PbIn31N32 (lead indium nitride) (Pm-3m)
functional: r2SCANh
computed band gap: 0.00 eV